Formula  Symmetry  Method  Isotropic aggregate VS [km s⁻¹]  θD from the mean sound velocity [K]
EuZnSbF  P4/nmm, #129  DFT-PBEsol  1.671  204.4
ZrTi3Ge2  Fmm2  MACE-MPA-0 (machine-learned potential)  3.289  424.0
Pt2Ni2CuRu3  I4mm, #107  MACE-MPA-0 (machine-learned potential)  2.740  383.7
NbW2Rh3Al6  Cmmm, #65  PET-OMat-S (machine-learned potential)  2.728  371.2